First-principles data

Ag at the bcc W Σ5 (310)[001] symmetric tilt GB, 1 solute atom per 0.79 nm²; DFT-PBEsol (remark: the same calculation in r2SCAN missed its lab check); segregation energy from a substitutional site in bulk W (negative if bound) (most stable site): -0.84 eV